Computed values

* Si₆SnGe₅ (space group P31m): GFN1-xTB (tight binding) bulk modulus B 77 GPa
* ordered Ge₁.₅SnSi₀.₅N₄ (space group Pm): PET-MAD-S 1.6 (machine-learned potential) bulk modulus B 169 GPa
* ordered CdS₀.₂Se₀.₄Te₀.₄ (space group R3m): Stillinger-Weber (force field) bulk modulus B 49 GPa
* In₄AlGaP₃As₃ (space group Cm): PET-OMat-S (machine-learned potential) bulk modulus B 57 GPa
* PdPtS₂ (space group I4₁22): DFT-r2SCAN bulk modulus B 127 GPa
* ordered CuHf₁.₅Zr₀.₅ (space group Cm): SevenNet-l3i5 (machine-learned potential) (remark: doubtful: it relaxed to a cell whose proportions differ from the given one's by over 8%) bulk modulus B 98 GPa
* NiPtAl₁₄ (space group Cmmm): EAM (force field) bulk modulus B 76 GPa
* Th₂FeReB₈ (space group Amm2): PET-OMat-S (machine-learned potential) bulk modulus B 220 GPa